Calculated properties

Calculations on the TaSi2(0001) (P6422)/PtS2(0001) (P-3m1) contact with r2SCAN+rVV10 with HSE06 band edges (remark: this method failed a lab check: a barrier's change between two metals on one substrate) yield an n-type Schottky barrier of 0.664 eV and a p-type Schottky barrier of 0.536 eV.
With r2SCAN+rVV10 with HSE06 band edges, we obtain for the VP(10-10) (P63/mmc)/In2Si2O7(110) (C2/m) contact (remark: this method failed a lab check: a barrier's change between two metals on one substrate) an n-type Schottky barrier of 0.658 eV and a p-type Schottky barrier of 4.12 eV.
With r2SCAN+rVV10 with HSE06 band edges, we obtain for Im-3m Na(100) on I-4 BPO4(100) (remark: this method failed a lab check: a barrier's change between two metals on one substrate) an n-type Schottky barrier of 1.88 eV and a p-type Schottky barrier of 7.76 eV.
With r2SCAN+rVV10 with HSE06 band edges, we obtain for the MoO2(101) (P42/mnm)/SrCl2(111) (Fm-3m) contact (remark: this method failed a lab check: a barrier's change between two metals on one substrate) an n-type Schottky barrier of 2.71 eV and a p-type Schottky barrier of 3.94 eV.
Calculations on the monolayer MoSe2/Rh(100) interface with r2SCAN+rVV10 with HSE06 band edges (remark: this method failed a lab check: a barrier's change between two contacts, against spectra) yield an n-type Schottky barrier of 0.896 eV and a p-type Schottky barrier of 0.909 eV.
Calculations on the Au(100) (Fm-3m)/SrSe(100) (Fm-3m) contact with r2SCAN+rVV10 with HSE06 band edges (remark: this method failed a lab check: a barrier's change between two metals on one substrate) yield an n-type Schottky barrier of 1.25 eV and a p-type Schottky barrier of 1.69 eV.
Calculations on the monolayer HfS2/Zr(0001) interface with r2SCAN+rVV10 with HSE06 band edges (remark: the sheet didn't stay whole; this method failed a lab check: a barrier's change between two contacts, against spectra) yield an n-type Schottky barrier of 0.410 eV and a p-type Schottky barrier of 1.64 eV.
With r2SCAN+rVV10 with HSE06 band edges, we obtain for P63/mmc Cr2AlC(0001) on P-6m2 InSe(0001), fit 2 (remark: this method failed a lab check: a barrier's change between two metals on one substrate) an n-type Schottky barrier of 0.594 eV and a p-type Schottky barrier of 0.507 eV.